Computed values

ZnInGe in P4/nmm by r2SCAN => lowest zone-centre optic mode frequency (negative when imaginary) -55.94 1/cm
fergusonite lutetium tantalate in C2/c by r²SCAN50+SOC => computed E$_{gap}$ 9.16 eV
K$_2$TeCl$_4$ in I4/mmm by LDA => lowest zone-centre optic mode frequency (negative when imaginary) 46.37 1/cm
Ag$_7$Sn in Fm$\bar{3}$m, +1.5% biaxial strain in the (111) plane by HSE12s (remark: without LO-TO splitting) => highest optical phonon frequency at Γ 155 1/cm